compound & symmetry & system & theory & remark & result \\
\hline
ZnAgCr₄S₈ & I-4m2, #119 & Cr(S)⁰ (next to 3 Cr and 1 Zn), 28-atom simulation cell & DFT-PBEsol & - & density of states within about 0.4 eV of the Fermi energy 0.243 states/eV per atom; spin polarization near the Fermi level 21.36 %; net spin magnetisation per cell 29.58 μB; largest local magnetic moment (spin contribution) 3.567 μB \\
WNb₂Hf₂C₅ & R3m, #160 & O(C) (next to 3 Hf and 3 W), 1 of 20 replaced & r2SCAN+D3(BJ)-ATM & - & density of states within about 0.4 eV of the Fermi energy 0.276 states/eV per atom \\
Ni₆CoFe₃ & P2₁/m, #11 & - & DFT-HSE06 & - & density of states within about 0.4 eV of the Fermi energy 0.265 states/eV per atom; spin polarization near the Fermi level -21.60 %; largest local magnetic moment (spin contribution) 3.386 μB \\
Al₄CuNi₂Co & R-3m, #166 & Ag(Ni), 1 of 8 replaced & DFT (LDA) & - & density of states within about 0.4 eV of the Fermi energy 0.385 states/eV per atom \\
La2Pt3Zn4In & P-4m2 & neutral Pt-on-Zn antisite (site 2 of 3), 30-atom cell & r2SCAN+D3(BJ)-ATM & - & density of states within about 0.4 eV of the Fermi energy 0.498 states/eV per atom \\
ZnCuY & P31m, #157 & Cd(Zn), 1 of 9 replaced & DFT-HSE06 & - & density of states within about 0.4 eV of the Fermi energy 0.580 states/eV per atom \\
In3Au3PdSn2 & P3m1 & Cd substituting for Sn (10-fold site), 1 in 8 & DFT-HSE06 & - & density of states within about 0.4 eV of the Fermi energy 0.277 states/eV per atom \\
Hf2TaSe4Te2 & P3m1 & - & HSE06+D3(BJ) & - & density of states within about 0.4 eV of the Fermi energy 0.262 states/eV per atom \\
Zr₄ScSe₈ & R-3m, #166 & V(Zr)⁰ (site 1 of 2), 26-atom simulation cell & HSEsol & - & density of states within about 0.4 eV of the Fermi energy 0.171 states/eV per atom \\
Ni₆Nb₅Ti & Immm, #71 & - & DFT-r2SCAN & - & density of states within about 0.4 eV of the Fermi energy 0.959 states/eV per atom \\
Mg₈Sb₃AsN₂ & Amm2, #38 & - & r2SCAN+D4 & - & density of states within about 0.4 eV of the Fermi energy 0.389 states/eV per atom \\
CuIr₉V₂ & P4/mmm, #123 & v(Ir)⁰ (site 3 of 4), 48-atom simulation cell & DFT-r2SCAN & - & density of states within about 0.4 eV of the Fermi energy 0.775 states/eV per atom \\
Zn₇Ti₂Sc₄ & R3m, #160 & - & DFT-PBEsol & - & density of states within about 0.4 eV of the Fermi energy 1.046 states/eV per atom; spin polarization near the Fermi level 5.35 %; largest local magnetic moment (spin contribution) 1.228 μB; Sc₆Zn₇–Ti₆Zn₇ mixing energy (R-3m endmembers as reference) 43.99 meV per atom \\
In₅Ti₂ & P4/mbm, #127 & Nb(In) (site 2 of 2), 10% Nb substitution & MS-PBEl & - & density of states within about 0.4 eV of the Fermi energy 0.737 states/eV per atom \\
copper sulphate & P-42c, #112 & Cl(O), 1 of 16 replaced & DFT (LDA) & - & density of states within about 0.4 eV of the Fermi energy 0.432 states/eV per atom; spin polarization near the Fermi level -23.94 %; net spin magnetisation per cell 1.089 μB; largest local magnetic moment (spin contribution) 0.438 μB \\
gamma-trititanium pentoxide & - & - & OFR2 & - & density of states within about 0.4 eV of the Fermi energy 0.689 states/eV per atom \\
InZn₄Cu₅ & P4/mmm, #123 & - & DFT-HSE06 & - & density of states within about 0.4 eV of the Fermi energy 0.187 states/eV per atom \\
InCuAuPt & I-4m2, #119 & Mn(Pt), 1 of 8 replaced & r2SCAN+rVV10 & - & density of states within about 0.4 eV of the Fermi energy 0.323 states/eV per atom; spin polarization near the Fermi level -6.22 %; net spin magnetisation per cell 3.736 μB; largest local magnetic moment (spin contribution) 4.053 μB \\
Ir₂RuTiO₈ & Imm2, #44 & - & r2SCAN+D3(BJ) & - & density of states within about 0.4 eV of the Fermi energy 0.448 states/eV per atom; RuIrO₄–TiIrO₄ mixing energy (I41md endmembers as reference) 18.25 meV per atom \\
NiAs-type scandium monotelluride & P6₃/mmc, #194 & Ag(Sc), 1 of 18 replaced & DFT-r2SCAN & - & density of states within about 0.4 eV of the Fermi energy 0.686 states/eV per atom \\
W3Ir & Pm-3n & - & optB88-vdW & - & density of states within about 0.4 eV of the Fermi energy 1.014 states/eV per atom \\
Ga₅Mg₂ & I4/mmm, #139 & - & DFT-PBEsol & - & density of states within about 0.4 eV of the Fermi energy 0.268 states/eV per atom \\
YIrSi & Pnma & neutral Si vacancy, 24-atom cell & DFT-r2SCAN & - & density of states within about 0.4 eV of the Fermi energy 0.454 states/eV per atom \\
Sn₂Mg₆Sr & P4/mmm, #123 & Sb(Sn), 1 of 8 replaced & DFT (LDA) & doubtful & density of states within about 0.4 eV of the Fermi energy 0.379 states/eV per atom \\